At the PET-OMat-S (machine-learned potential) level, HfIr5Sn4 in P4/mmm shows a formation energy of -0.16 eV/atom.
According to r2SCAN+D3(BJ), WNb5Al2 in P-4m2 (on the lattice of WMo5Al2) has a density of states within about 0.2 eV of the Fermi level of 1.117 states/eV per atom.
According to MS2, Pd2Ge in I4/mmm has a volume of 16.2 Å³/atom.
At the r2SCAN+SOC level, Au2AgCu2Sn2 in C2/m (remark: doubtful: it includes the strain energy of another functional's geometry) shows a formation energy of 0.05 eV/atom.